r²SCAN gives Ag substituting for Zr in amorphous Ni<sub>50</sub>Zr<sub>50</sub> (averaged over the different sites) (remark: a learned potential made the glass) an electrons lost by Ag according to Bader charge analysis of -0.69 e, a volume assigned to silver by Bader partitioning of the charge density of 19.9 Å^3, an atomic magnetic moment of Ag of 0 μ_B and a NN distance around Ag of 2.63 Å.

r²SCAN predicts that Ag substituting for Ta in amorphous Ir<sub>45</sub>Ta<sub>55</sub> (averaged over the different sites) (remark: a learned potential made the glass) has an electrons lost by Ag according to Bader charge analysis of -0.52 e, a volume assigned to silver by Bader partitioning of the charge density of 15.9 Å^3, an atomic magnetic moment of Ag of 0 μ_B and a NN distance around Ag of 2.66 Å.